Computed values

- ZnAsS3 in C2/m, +0.5% biaxial strain in the (001) plane: PET-MAD-S 1.6+D3(BJ) (machine-learned potential) wavenumber of the lowest-lying optical phonon at the Brillouin zone centre (negative if imaginary) 52.34 1/cm
- Co3NiF4Br4 in Cm: r2SCAN+rVV10 magnetic moment per atom 0.92 μB per atom